short-circuited Co(0001)/wurtzite Al0.67Sc0.33N(0001)/Co(0001) capacitor, 8 cation planes thick, ordered alloy with zigzag chains of the rarer cation, hcp Co strained to fit the film, abrupt single-domain model, at the interface that the polarization points toward / r2SCAN+rVV10 (remark: not checked against measurements; an electrode reconstructed) / area-normalised count of contacts from film aluminum to electrode cobalt: 12.1 per nm² / smallest interatomic separation between film-side Al and electrode-side Co: 2.57 Å / mean contact distance d(Al_film–Co_electrode): 2.70 Å / area-normalised count of contacts from film scandium to electrode cobalt: 14.5 per nm² / smallest interatomic separation between film-side Sc and electrode-side Co: 2.60 Å / mean contact distance d(Sc_film–Co_electrode): 3.09 Å